compound & symmetry & method & average nearest-neighbor distance around O (CN = 6) [Å] \\
\hline
monoclinic Pb$_4$O$_2$SeTe & P2/m, #10 & PBE & 2.717 \\